Simulation summary

Compound & Case & Method & Remark & log10 of the rate coefficient for crossing the barrier, in s⁻¹, at 300 °C & log10 of the rate coefficient for crossing the barrier, in s⁻¹, at 400 °C & log10 of the rate coefficient for crossing the barrier, in s⁻¹, at 500 °C \\
\hline
otherwise adsorbate-free Ge(001)-(2×1) & reaction Si2H5* → SiH2* + SiH3* (decomposition of an adsorbed fragment; the group's SiH3 moves to a surface Ge atom that is bonded to its site, and its Si atom bonds to a surface Ge atom that is bonded to its site) at neighbouring atoms of two dimers in one row (Ge-Si2H5 and Ge-H), cell cross-section 2.56 nm² parallel to the surface & transition-state theory on rev-vdW-DF2//r2SCAN+rVV10 & r2SCAN+rVV10 missed its lab check on barriers; a state with two lone dangling bonds may have a lower, spin-polarized form & 8.2 & 8.9 & 9.4 \\